Calculated properties

With hybrid DFT (HSE06), we obtain for O on As's site next to Si on Ga's site in zinc-blende GaAs (F-43m) (charge -1, spin 1/2, about Cs symmetry, nucleus: As with 4 Ga at 2.44 to 2.68 Å, 2.68 Å from the atom with the most spin, mean of 2 alike) (remark: this charge is never the stable one; the isotropic part lacks core polarization; in a test radical the isotropic part was over 25% off the all-electron value) an isotropic part of the ⁷⁵As hyperfine interaction of 299 MHz and an axial component T of the As-75 hyperfine tensor (A∥ = a_iso + 2T) of 11.2 MHz.